Simulation summary

Q: What does r²SCAN give for Zr3Be4Si2 in P-3m1?
A: The average formation energy E_f for a vacancy set is 2.40 eV.